crystal	symmetry	system	theory	remark	result
SmBi2O4Cl	P4/mmm	-	r2SCAN meta-GGA	-	highest polar LO phonon frequency 534 cm-1
rhodonite (MnSiO3)	P-1	-	r2SCAN+U	-	manganese phonon band centre 182 cm-1; silicon phonon band centre 590 cm-1; oxygen phonon band centre 495 cm-1
SrSe2O5	P-1	holes	HSE06 + SOC	The holes are so heavy that they may hop rather than move in bands, which the calculation assumes	thermopower S with 1e+18 carriers/cm³ at 600 K 738 μV K⁻¹; thermopower S with 1e+19 carriers/cm³ at 600 K 539 μV K⁻¹; thermopower S with 1e+20 carriers/cm³ at 600 K 342 μV K⁻¹; thermopower S with 1e+21 carriers/cm³ at 600 K 150 μV K⁻¹
Ag5VS4F2	Amm2	n-type carriers	r2SCAN + SOC	The undoped crystal's own electrons and holes change the coefficient by 10 μV/K or more up to 10¹⁹ per cm³ at 600 K and up to 10²⁰ at 900 K, and the second set's often at heavier doping and lower temperature too. Those values, of which some even have their sign reversed, hang on the gap, and on giving electrons and holes the same relaxation time. r2SCAN usually makes a gap too narrow. HSE06 gives these bands a gap of 1.10 eV	thermopower S with 1e+18 carriers/cm³ at 900 K 12 μV K⁻¹; thermopower S with 1e+19 carriers/cm³ at 900 K -63 μV K⁻¹; thermopower S with 1e+20 carriers/cm³ at 900 K -240 μV K⁻¹; thermopower S with 1e+21 carriers/cm³ at 900 K -119 μV K⁻¹